formula	symmetry	theory	E_f [eV/atom]
Nb2Sb3S5	P-6m2	vdW-DF-cx	-0.7
SrC4O4	I4/mcm	r2SCAN	-1.3
PbHfSe3	Cmcm	r2SCAN	-1.2
NdIr2PtB2	Cmmm	r2SCAN+rVV10	-0.7
RbPN2	Cmce	r2SCAN	-0.7
Hf6RuAl2	P-62m	r2SCAN	-0.4
ThSiS	I4/mmm	r2SCAN	-1.5
ZnBe(CN2)2	C222	r2SCAN	-0.3